At the r2SCAN level, tetragonal LaRu2Ga2 (I4/mmm) shows an absolute value of the nuclear quadrupole coupling constant of ruthenium of 102 MHz, a highest Ru NQR frequency of 30.5 MHz, a main component Vzz of the EFG tensor at Ga of 4.83 ×10²¹ V/m², an asymmetry parameter of the electric field gradient at Ga of 0.00, an absolute value of the nuclear quadrupole coupling constant of gallium of 20.0 MHz and a highest Ga NQR frequency of 9.98 MHz.
According to r2SCAN+rVV10, monoclinic VTe3 (P21/m) has a N(EF) of 0.44 per eV per atom.